Mn at the Σ5 (210)[001] symmetric tilt grain boundary in fcc Rh (substituting for Rh 1.1 Å from the boundary plane, one solute atom per 0.81 nm²) was studied in r2SCAN meta-GGA (remark: this method missed its lab check), where its solute binding energy relative to a substitutional site in bulk Rh, negative if bound equals -0.07 eV. Within RPBE, Si at the Rh(111)/TaN(0001) coincidence interface with N-terminated WC-type TaN (Γ = 1/1.00 atoms/nm², 16:13 interface supercell, twisted by 13.9°, TaN lattice strained 1.5% and 1.5%) (remark: not checked against measurements; an idealized interface, with no sites tried inside the TaN) is found to have an E_seg,min (from a bulk Rh substitutional site, negative if bound) of -0.30 eV. Within r2SCAN meta-GGA, W segregant at the N-terminated Rh(111)/TiN(111) coincidence interface (substituting at the most open Rh lattice site, areal density one solute per 1.00 nm², 16:13 cell matching, rotation angle 13.9°, TiN in-plane strains of -0.4% and -0.4%) (remark: not checked against measurements; an idealized interface, with no sites tried inside the TiN) is found to have a solute binding energy relative to a substitutional site in bulk Rh, negative if bound of -0.12 eV.